Calculated properties

r2SCAN meta-GGA run on Ag3In3SnSb in Pm, -2.4% biaxial strain in the (010) plane finished: average DOS within approximately ±0.2 eV of the Fermi level = 0.342 states/eV per atom, strain energy per atom = 3.878 meV per atom, ⟨σ∥⟩ (tension positive) = -1.361 GPa
DFT (PBE) run on ordered Pt2Ge1.5Si1.5 in P-6m2, +2% [11-20] uniaxial strain finished: average DOS within approximately ±0.2 eV of the Fermi level = 0.354 states/eV per atom, strain energy per atom = 1.405 meV per atom, longitudinal stress in uniaxial tension (+) or compression (−) = 1.542 GPa
DFT (PBEsol) run on Ti3HfCP3 in R3m, -3% uniaxial strain along [0001] finished: average DOS within approximately ±0.2 eV of the Fermi level = 0.502 states/eV per atom
DFT-LDA run on RbVBr3 in P63/mmc, lattice fixed to that of RbVCl3 finished: average DOS within approximately ±0.2 eV of the Fermi level = 0.193 states/eV per atom, spin polarization around the Fermi energy = 22.73 %, largest local spin magnetic moment μ_spin = 2.057 μ_B; vs experimental value: unstrained RbVBr3 (hexagonal, P63/mmc): ordered moment = 1.5 μB (for V, extrapolated to 0 K)
DFT-LDA run on Ag3AuCl4 in I4/mmm finished: average DOS within approximately ±0.2 eV of the Fermi level = 0.094 states/eV per atom
r2SCAN meta-GGA run on Ge5C3 in Pm, pressurized to 3 GPa finished: average DOS within approximately ±0.2 eV of the Fermi level = 0.281 states/eV per atom
rVV10 run on ZrPtAs2Br2 in Pm finished: average DOS within approximately ±0.2 eV of the Fermi level = 0.255 states/eV per atom
DFT (PBEsol) run on ordered Sn0.125Ge0.875 in Pmm2 (remark: doubtful) finished: average DOS within approximately ±0.2 eV of the Fermi level = 0.036 states/eV per atom
DFT (PBE) run on Ti4W2AlSn in R-3m finished: average DOS within approximately ±0.2 eV of the Fermi level = 0.494 states/eV per atom
DFT-LDA run on PtBi2 in P31m, -3% biaxial strain in the (0001) plane (remark: doubtful) finished: average DOS within approximately ±0.2 eV of the Fermi level = 0.341 states/eV per atom, strain energy per atom = 18.14 meV per atom
PW91 run on ordered In0.2Ga0.8P0.4Sb0.6 in R3m finished: average DOS within approximately ±0.2 eV of the Fermi level = 0.031 states/eV per atom
DFT (PBE) run on fluorite-type cobalt disilicide in Fm-3m, under biaxial strain of +3% in the (001) plane finished: average DOS within approximately ±0.2 eV of the Fermi level = 0.368 states/eV per atom, avg. Fermi velocity vF = 6.983 10⁵ m/s, strain energy per atom = 14.74 meV per atom, ⟨σ∥⟩ (tension positive) = 6.232 GPa